crystal  space group  case  functional  remark  result
single Cl-for-O substitution in an amorphous oxide with cation composition In:Ga:Zn = 2:1:1  -  at EF = E_CBM, against ½Cl2 and ½O2  DD-PBE0  a learned potential made the glass; not checked against measurements; some of its traps are shallow in r2SCAN, and may ionise in a larger cell  standard deviation of the site-dependent formation energy for the charge state q = -1 0.61 eV
CuAl2  I4/mcm  Al migration by the vacancy mechanism, self-diffusion, rich limits set by the pure elements or spontaneous vacancies, ignoring other compounds  DFT (r2SCAN)  this method missed its lab check; diffusion in real samples may be far faster  Q with thermal equilibrium vacancies (Cu-rich limit) 1.64 eV; Q with thermal equilibrium vacancies (Al-rich limit) 1.88 eV
wurtzite Al0.75Sc0.25N:C,O (4.17% C and 4.17% O on an anion-site basis)  -  0 GPa, Al36Sc12C2N44O2 quasirandom supercell, single configuration  hybrid DFT (HSE06)  the same calculation in r2SCAN+rVV10 missed its lab check  k_t² 18.0 %
monoclinic GaInO4Zn  P2/m, no. 10  Sn_In-Va_Ga complex, Ga and Zn ordered in rows, charge -1, spin 1/2, on the In site with 6 O at a mean 2.19 Å, about C1 symmetry, nucleus: Zn with 4 O at 1.95 to 2.01 Å, 1.98 Å from the atom with the most spin  DD-PBE0 on HSE06 geometries  the sign means little, as η is near 1  eQV_zz/h (⁶⁷Zn) -11.3 MHz
dimerized Ge(100)-(2×1) with each dimer atom's dangling bond saturated by one H  -  ordered monolayer of the alkene C14H28 (Ge-H* + R-CH=CH2 → Ge-CH2CH2R*, R = dodecyl), 1-molecule cell, 3.13 molecules/nm²  r2SCAN+rVV10 on rev-vdW-DF2 geometries  not checked against measurements  average reaction energy per adsorbate (uncoated surface and gas as reference, negative = favourable) -2.45 eV
pristine (0001) facet of Co  -  ordered monolayer of the amine C4H11N (R-NH2 → RNH2*, R = butyl)  BEEF-vdW on rev-vdW-DF2 geometries  this kind of calculation missed its lab check  molecular areal density of lowest energy per molecule (candidates 3.81, 4.76 and 5.44) 4.76 molecules/nm²
aqueous SiF3-OPO(OH)2  -  before any attack on the bond shown by the dash  B3LYP-D4/C-PCM  -  length of the Si–O bond to the leaving group 1.604 Å
H adatom on free-standing monolayer GaS  -  -  r2SCAN+rVV10+SOC  the same atoms are lower as another defect; such values missed their lab check  (+1/-1) CTL above the VBM 1.80 eV; (+1/-1) CTL below the CBM 1.01 eV; (+1/-1) charge transition level relative to the vacuum level -4.69 eV